Simulation summary

GaBiTe [Pm, no. 6]; r2SCAN+rVV10; constant-volume specific heat capacity at 298 K 0.178 J/g·K
LaIn(AsO4)2 [I-4]; r2SCAN meta-GGA; constant-volume specific heat capacity at 298 K 0.417 J/g·K
GaMg$_2$CuSe$_4$ [I$\bar{4}$2m, no. 121]; r2SCAN meta-GGA; constant-volume specific heat capacity at 298 K 0.374 J/g·K
MnNiAg$_2$O$_4$ [P2/m, no. 10]; r2SCAN+U; constant-volume specific heat capacity at 298 K 0.397 J/g·K
Cs$_3$Mo$_4$O$_{16}$P$_3$ [P1, no. 1]; r2SCAN+U; constant-volume specific heat capacity at 298 K 0.406 J/g·K
RbKAgF6 [Cm]; r2SCAN meta-GGA; constant-volume specific heat capacity at 298 K 0.576 J/g·K
HfIn$_2$MgO$_6$ [R3, no. 146]; r2SCAN meta-GGA; constant-volume specific heat capacity at 298 K 0.369 J/g·K
PdGeSeS2 [C2/m]; r2SCAN+rVV10; constant-volume specific heat capacity at 298 K 0.349 J/g·K
C$_2$H$_6$O [Pc, no. 7]; r2SCAN+rVV10; constant-volume specific heat capacity at 298 K 1.61 J/g·K
Ag$_3$Sm$_2$RbSe$_5$ [Cmcm, no. 63]; r2SCAN+rVV10; constant-volume specific heat capacity at 298 K 0.242 J/g·K
BaAsF$_5$ [P$\bar{1}$, no. 2]; r2SCAN meta-GGA; constant-volume specific heat capacity at 298 K 0.498 J/g·K
Dy3CuGeS7 [P63]; r2SCAN meta-GGA; constant-volume specific heat capacity at 298 K 0.320 J/g·K
BiMnBaF [P4/nmm, no. 129]; r2SCAN+rVV10; constant-volume specific heat capacity at 298 K 0.228 J/g·K
VKCs$_2$F$_6$ [R$\bar{3}$m, no. 166]; r2SCAN+U; constant-volume specific heat capacity at 298 K 0.477 J/g·K
In$_2$S$_3$ [Cmc2$_1$, no. 36]; r2SCAN+rVV10; constant-volume specific heat capacity at 298 K 0.350 J/g·K
Co2(AsO4)Cl [P21/m]; r2SCAN+U; constant-volume specific heat capacity at 298 K 0.532 J/g·K
BaTiO3 [P21/m]; r2SCAN meta-GGA; constant-volume specific heat capacity at 298 K 0.417 J/g·K
CdLiK$_2$Cl$_5$ [Cmc2$_1$, no. 36]; r2SCAN+rVV10; constant-volume specific heat capacity at 298 K 0.565 J/g·K
AlMnCoO$_4$ [P4$_1$22, no. 91]; r2SCAN+U; constant-volume specific heat capacity at 298 K 0.618 J/g·K
MoLi$_4$O$_5$ [P$\bar{1}$, no. 2]; r2SCAN meta-GGA; constant-volume specific heat capacity at 298 K 0.906 J/g·K
SrVO3 [P21/m]; r2SCAN+U; constant-volume specific heat capacity at 298 K 0.518 J/g·K
Ba$_4$NaB$_3$N$_6$ [Im$\bar{3}$m, no. 229]; r2SCAN meta-GGA; constant-volume specific heat capacity at 298 K 0.385 J/g·K
tetragonal MoBaO$_4$; r2SCAN meta-GGA; constant-volume specific heat capacity at 298 K 0.389 J/g·K
ordered SnSe$_{0.25}$S$_{0.75}$ [Pm, no. 6]; r2SCAN+rVV10; constant-volume specific heat capacity at 298 K 0.293 J/g·K
MgBi$_2$F$_{12}$ [P$\bar{1}$, no. 2]; r2SCAN+rVV10; constant-volume specific heat capacity at 298 K 0.464 J/g·K
Gd$_4$Si$_3$S$_{12}$ [R3c, no. 161]; r2SCAN meta-GGA; constant-volume specific heat capacity at 298 K 0.376 J/g·K
ThGeO$_4$ [I4$_1$/amd, no. 141]; r2SCAN meta-GGA; constant-volume specific heat capacity at 298 K 0.310 J/g·K
AuMgLaP$_2$ [P3m1, no. 156]; r2SCAN meta-GGA; constant-volume specific heat capacity at 298 K 0.274 J/g·K
Ho$_4$Na$_5$Si$_4$O$_{16}$F [I$\bar{4}$, no. 82]; r2SCAN meta-GGA; constant-volume specific heat capacity at 298 K 0.475 J/g·K
FeGeF$_6$ [P$\bar{1}$, no. 2]; r2SCAN+U; constant-volume specific heat capacity at 298 K 0.665 J/g·K
InS [R3m, no. 160]; r2SCAN+rVV10; constant-volume specific heat capacity at 298 K 0.313 J/g·K
TmRbS$_2$ [R$\bar{3}$m, no. 166]; r2SCAN+rVV10; constant-volume specific heat capacity at 298 K 0.294 J/g·K